{"compound": "Y3Rh2Sb3", "space_group": "P2_1/m", "method": "DFT-r2SCAN", "G-modulus [GPa]": 43, "elastic modulus [GPa]": 113}